{"formula": "CaYC4", "sg": "Cmmm, #65", "xc": "r2SCAN", "heat of formation [eV atom⁻¹]": -0.33}